First-principles data

crystal, space group, case, method, remark, result
bare (0001) face of ruthenium, -, "reaction Hf(MeCp)2Me(OMe) → Hf(MeCp)2(OMe)* + Me* (Hf(MeCp)2Me(OMe) = methoxo(methyl)bis(methylcyclopentadienyl)hafnium) at a full inhibitor layer of trimethoxy(propyl)silane (bound by Si(nPr)(OMe)3 → SiC6H15O3* + ½ H2; 1.9 per nm²), 1.57 nm² cell, gas at 10 Pa", transition-state theory on rev-vdW-DF2//r²SCAN+rVV10, not checked against measurements; an unconfirmed saddle; with estimated vibrations, log10 of the rate constant from the adsorbed state in s⁻¹ at 250 °C -10.3
"SiBr₃(ads) on HfSi(210) (Si-term., b < c < a)", -, -, optB88-vdW//rev-vdW-DF2, the same calculation in rev-vdW-DF2 missed its lab check, "formation energy taking HBr(g), SiH₄(g) and H₂(g) as reference states -4.64 eV"
Ba-substituted polar orthorhombic ZrO₂ with Ba on 6.25% of cation sites and 3.12% of the O sites vacant to compensate it, -, "(001) film at -2% biaxial strain, one quasi-random Zr30Ba2O62 cell, single domain, axis 1 the long one and 3 along the polarization as counted from fluorite", DFT (LDA), not checked against measurements; functionals disagree widely, "d33,f along the film normal -4.37 pm/V"
reaction Ta(N(CH3)2)(NH2)* → Ta(HN(CH3)2)(NH)* on N-terminated ε-TaN(10-11), -, -, optB88-vdW//rev-vdW-DF2, the same calculation in rev-vdW-DF2 missed its lab check, "forward barrier E_a,fwd, referenced to the adsorbed reactant 1.70 eV"
α-quartz SiO₂(0001) with a surface concentration of geminal silanols of 9.7 × 10¹⁴ cm⁻², -, "ordered monolayer of the aminosilane C6H17NSi (O-H* + R-SiMe2(NMe2) → O-SiMe2R* + HNMe2, R = ethyl), 2.44 molecules per nm², 2 per cell", optB88-vdW on rev-vdW-DF2 geometries, not checked against measurements, SAM formation energy per molecule vs the unfunctionalized surface and gas-phase precursor (negative if exothermic) -0.94 eV
"SiH₄ on CH₃CH(CH₃)O-covered C54 TiSi₂(111) (Si-terminated, initially 4.4 CH₃CH(CH₃)O/nm²)", -, 1.36 nm² cell, rev-vdW-DF2, "the search may have missed a lower arrangement of the layer; a rough estimate, and no saddle", "E_barrier for adlayer penetration, from the gas phase 0.42 eV"
the gas-phase dissociative ionization e⁻ + RhBr4 → RhBr3⁺ + Br + 2 e⁻, -, -, PBE0-D3(BJ)//ωB97X-D3(BJ), not checked against measurements; a ground state's spin is unsure, 0 K thermochemical limit for the reaction 10.99 eV
coincidence interface of Si-terminated CoSi2(111) with Si-terminated 3C-SiC(111), -, "matched at 9:13 surface cells, rotated by 13.9°, SiC strained by 1.5% and 1.5%", DFT (r2SCAN), an idealized interface, shortest Co–C interatomic distance across the interface 3.48 angstrom; shortest Co–Si interatomic distance across the interface 2.53 angstrom; shortest Si–C interatomic distance across the interface 2.94 angstrom; shortest Si-Si distance across the interface 2.36 Å
amorphous oxide with a metal composition of In:Ga:Zn = 1:3:6, -, "Ga atom (bonded to 4 O at 1.78 to 1.88 Å), defect-free, quenched sample 2", r²SCAN with semicore states, such values missed their lab check; a learned potential made the glass, C_Q (e²qQ/h) of ⁷¹Ga -21.0 MHz
loss of F⁻ from gaseous CuF(OH)⁻ to give Cu(OH), -, -, ωB97M-V//ωB97X-D3(BJ), not checked against measurements; the double hybrid and the other functionals disagree, reaction energy for dissociation at 0 K 3.49 eV
gas-phase dissociative electron attachment e⁻ + dmp → (CH3)2NCH2CH2CH + H⁻, -, parent molecule: 3-dimethylaminopropyl radical, B2GP-PLYP-D3(BJ)//ωB97X-D3(BJ), not checked against measurements; a ground state's spin is unsure, 0 K thermochemical limit for the reaction 4.05 eV
Al3 Nb1, "I4/mmm, no. 139", "vacancy on the Al sublattice, site of multiplicity 2 and symmetry 4/mmm, D022 structure", RPBE + dilute-defect thermodynamics, the same calculation in r2SCAN missed its lab check on diffusion in compounds, effective formation energy at 300 °C in the stoichiometric crystal 1.75 eV; Arrhenius formation energy at 300 °C in Al-rich material (0.2 at.% excess Al) 2.29 eV; Arrhenius formation energy at 300 °C in Nb-rich material (0.2 at.% excess Nb) 1.34 eV
anatase (TiO₂), -, "substitutional N impurity at the O site, charge +2, spin 1/2, about Cs symmetry, nucleus: Ti with 5 O at 1.84 to 1.96 Å and 1 N at 2.08 Å, 2.08 Å from the atom with the most spin", r²SCAN on HSE06 geometries, this charge is never the stable one, e²qQ/h of ⁴⁷Ti 34.5 MHz; Voronoi spin population of the atom -0.008 electrons
beta-Ga2O3, C2/m, "Li on Ga's site, in its lowest form at each charge", hybrid DFT (HSE06), the supercell may bias an open shell's anisotropy; not checked against measurements, "ΔE_f (q = 0) at a hydrostatic volume change ΔV/V_0 = -1.5% 43 meV; ΔE_f (q = 0) at a hydrostatic volume change ΔV/V_0 = +1.5% -51 meV; E_form(ε_biax = -2%) − E_form(ε_biax = 0), (001) plane, q = 0 98 meV; E_form(ε_biax = +2%) − E_form(ε_biax = 0), (001) plane, q = 0 -176 meV; ΔE_f (q = 0) at -1% strain under uniaxial stress along [100] 40 meV; ΔE_f (q = 0) at +1% strain under uniaxial stress along [100] -42 meV"
pristine MgO (100) facet, -, "surface O atom (bonded to 4 Mg, and to Zr of the adsorbate; 0.4 Å above the adsorbate-free surface's top heavy atom) beside intact adsorbed Zr(NEtMe)4, coverage 0.71 per nm²", PBEsol ΔSCF on r²SCAN+rVV10 geometries, "its lab check passed, but had no case like this", "O 1s binding energy (referenced to the vacuum level of the adsorbate-free surface, calibrated to one measured line) 534.10 eV; O 1s BE shift from the substrate signal 0.06 eV"
the gas-phase dissociative ionization e⁻ + SeO → Se⁺ + O + 2 e⁻, -, -, B2GP-PLYP-D3(BJ)//ωB97X-D3(BJ), not checked against measurements, 0 K thermochemical limit for the reaction 13.97 eV
monoclinic HfO2, P21/c, "S on O's site, on the O site with 3 Hf neighbours at a mean 2.08 Å, net spin 0 μB at charge +4 and 1 μB at charge +3, in a metastable form at charge +3", hybrid DFT (HSE06), "it has rearranged away from the named sites; the same atoms are lower as another defect; one charge is never the lowest (negative U); the carrier moves to other atoms on the way, and a lower barrier may exist; such barriers missed their lab check, and real ones can be far lower", classical electron capture barrier at charge +4 from the configuration coordinate diagram 1.91 eV; Marcus activation energy for electron capture by the defect in charge state +4 0.22 eV
gas-phase dissociation BBr3(OMe2) → BBr2(OMe2) + Br, -, -, B2GP-PLYP-D3(BJ)//ωB97X-D3(BJ), not checked against measurements, dissociation energy at 0 K 4.03 eV
cubic diamond (C), -, "Fe at an interstitial site, charge -2, no free-carrier scattering, 1e20 defects/cm³", HSE06 (partly with r²SCAN force constants) + T-matrix and Boltzmann transport, "the same calculation in r2SCAN missed its lab check on dopants that give free carriers; from a small supercell, whose images affect the defect strongly", "κ_L (300 K, massless defect, IFC perturbation only) 677 W/(m K)"
bare InP(110), -, "surface In atom (bonded to 3 P, and to O of the adsorbate; 0.5 Å below the adsorbate-free surface's top heavy atom; one of 2 alike) beside the adsorbed product of the step MoO2Cl2 → MoO2Cl* + Cl*, coverage 0.68 per nm²", r²SCAN on r²SCAN+rVV10 geometries, the product may have lower forms, "In Bader charge (ground state) 0.98 e; QTAIM charge of In in the presence of the core hole, including the hole's charge 1.15 e"
w-AlN, -, "substitutional Hg impurity at the Al site, in its lowest form at each charge", DFT (r2SCAN), not checked against measurements, (0/-) thermodynamic transition level above the valence band edge 0.86 eV; pressure coefficient of ε(0/-1) − E_V 4 meV/GPa; pressure coefficient of the energy separation from the (0/-1) level up to the CBM 38 meV/GPa
gas-phase reaction AlMeCl2 + HF → AlMeFCl + HCl, -, -, transition-state theory on PBE0-D3(BJ), not checked against measurements; the saddle lies below the separated products; the reactants first form a complex; the barrier from the reactants' complex may be much higher; at the collision or kT/h limit, "lg(k′/s⁻¹) at 200 °C and 100 Pa coreactant partial pressure, pseudo-first-order 7.0"
Zr-for-Hf substitution in a freestanding 1T-phase HfS₂ monolayer, -, -, rev-vdW-DF2, -, most stable charge state for E_F at midgap 0.00 e
H-terminated Si(111) (one H per surface Si atom), -, "etch step (*Si)GeHF2 + HF(g) + H2O(g) → *SiH + GeHF3(g) + H2O(g) (HF breaking the last Ge-Si back bond, with H2O as the proton's relay), 1.15 nm² cell", RPBE//r²SCAN+rVV10, r2SCAN+rVV10 missed its lab check on barriers, barrier height ΔE‡ above the adsorbed pre-reaction complex 2.05 eV; saddle-point energy relative to the separated-reactant asymptote 1.78 eV; activation energy of the reverse reaction starting from the adsorbed products 1.91 eV
Cu in place of one Ni atom in the top plane of the ferromagnetic Ni(100) surface, -, -, BEEF-vdW on rescaled rev-vdW-DF2 geometries, the same calculation in rev-vdW-DF2 missed its lab check on pure metals, "reaction energy for substituting Cu for Ni, consuming solid Cu and forming ferromagnetic solid Ni -0.18 eV; segregation energy E_seg with respect to the same type of site at a depth of 5.2 Å (negative if this site is favoured) -0.33 eV"
"AlN (wurtzite), Gd content 33.3% of cation sites", -, "(0001) film at -1% biaxial strain, one quasi-random Al32Gd16N48 cell, single domain", DFT (r2SCAN), not checked against measurements, "e33 1.52 C/m²; e31 -0.79 C/m²; e15 -0.53 C/m²; clamped-film piezoelectric coefficient e31,f -1.53 C/m²"
"silicon nitride wet-etch step in which water, aided by H₃PO₄, cleaves the Si-N bond of the model cluster Si(OH)₂F-NHSiH₃ in aqueous solution", -, "3 further explicit waters, etchant at 1 mol/L, associative path", r²SCAN-D4/SMD//B3LYP-D4, this method missed its lab check; the change with temperature is unreliable; ωB97M-V's Si-N barriers are far below those from measured etch rates, common logarithm of the transition-state theory (TST) rate per bond per second in 1 molar etchant at 80 °C 6.5; common logarithm of the transition-state theory (TST) rate per bond per second in 1 molar etchant at 160 °C 5.8
OsI₂ → OsI + I (gas phase), -, -, PBE0-D3(BJ)//ωB97X-D3(BJ), "not checked against measurements; includes a large, rough spin-orbit shift", dissociation energy at 0 K 3.06 eV
"MeOH adsorbed on Ge(100)-(2×1), with one H on each dimer atom", -, "coverage 0.78 per nm², intact", r²SCAN+rVV10, -, adsorbate net charge from Bader analysis -0.02 e; ΔE_vac on adsorption -0.28 eV
monoclinic P21/c HfO₂ with 6.25% cation-site Cr doping and 1.56% of O sites vacant for charge compensation, -, "stress-free, one quasi-random Hf30Cr2O63 cell", r²SCAN+rVV10, -, Cr effective coordination number 5.3; mean bond distance of Cr to its bonded neighbours 1.997 angstrom; Hf effective coordination number 6.6; mean bond distance of Hf to its bonded neighbours 2.120 angstrom; O effective coordination number 3.4; mean bond distance of O to its bonded neighbours 2.115 angstrom
Cr-for-Zr substitution in a freestanding 1T-phase ZrS₂ monolayer, -, -, r²SCAN+rVV10, such values missed their lab check, (2+/+) thermodynamic transition level above the valence band edge -0.33 eV; (2+/+) thermodynamic transition level below the conduction band edge 1.87 eV; ε(+2/+1) vs. vacuum -7.13 eV; (+/-) thermodynamic transition level above the valence band edge 0.09 eV; (+/-) thermodynamic transition level below the conduction band edge 1.45 eV; ε(+1/-1) vs. vacuum -6.71 eV
porous OSG (SiCOH) network of composition Si₂₇C₁₈O₄₅H₅₄ with three Si atoms for every two methyl groups, -, "reaction Si-CH3 + H2 → Si-H + CH4 of one molecule with one Si-CH3 bond, at one 1.84 Å bond picked for a low transition state, with the attacked Si bonded to 3 O and 1 C, and the leaving C to 3 H and 1 Si at angles of 109°, 111° and 112° to the bond", PBE0-D3(BJ) on r²SCAN+rVV10 geometries, "barely checked against measurements; the glass is a bond-switching model; other bonds change too; probably about 0.2 eV too low, to judge by coupled cluster on molecules", ΔE‡ (relative to the separated gas molecule and glass) 2.92 eV; activation energy E_a from the lowest-energy pre-reaction state at the bond 3.01 eV